First-principles data

formula  space group  functional  result
KMnSbSe3  P2_1/m, monoclinic  r2SCAN+rVV10  Mn quadrupolar coupling magnitude 5.78 MHz; highest nuclear quadrupole resonance frequency of manganese 1.62 MHz; electric field gradient Vzz at Sb -13.7 ×10²¹ V/m²; EFG asymmetry (Sb) 0.08; Sb quadrupolar coupling magnitude 180 MHz; highest nuclear quadrupole resonance frequency of antimony 54.0 MHz
ZrTaSi2As2  P4mm, tetragonal  r²SCAN  Ta quadrupolar coupling magnitude 983 MHz; highest nuclear quadrupole resonance frequency of tantalum 211 MHz; electric field gradient Vzz at Si -4.95 ×10²¹ V/m²; EFG asymmetry (Si) 0.06
Y5Ga2Bi  I4/mcm, tetragonal  r²SCAN  Bi quadrupolar coupling magnitude 117 MHz; highest nuclear quadrupole resonance frequency of bismuth 19.4 MHz
CaIr2As2  P3_221, trigonal  r²SCAN  As quadrupolar coupling magnitude 62.3 MHz; highest nuclear quadrupole resonance frequency of arsenic 31.8 MHz
RbBi(SO4)2  R-3, rhombohedral  r²SCAN  Bi quadrupolar coupling magnitude 30.3 MHz; highest nuclear quadrupole resonance frequency of bismuth 5.05 MHz; electric field gradient Vzz at S -3.20 ×10²¹ V/m²; EFG asymmetry (S) 0.00; S quadrupolar coupling magnitude 5.37 MHz; highest nuclear quadrupole resonance frequency of sulfur 2.68 MHz
RaNiIO6  P312, trigonal  r²SCAN  O quadrupolar coupling magnitude 8.54 MHz; highest nuclear quadrupole resonance frequency of oxygen 2.51 MHz
CsNb3SBr7  P21/c  r2SCAN+rVV10  S quadrupolar coupling magnitude 6.32 MHz; highest nuclear quadrupole resonance frequency of sulfur 3.17 MHz
GdHIF  R-3m  r2SCAN+rVV10  H quadrupolar coupling magnitude 0.031 MHz; highest nuclear quadrupole resonance frequency of hydrogen 0.023 MHz; electric field gradient Vzz at I 6.36 ×10²¹ V/m²; EFG asymmetry (I) 0.01; I quadrupolar coupling magnitude 106 MHz; highest nuclear quadrupole resonance frequency of iodine 31.7 MHz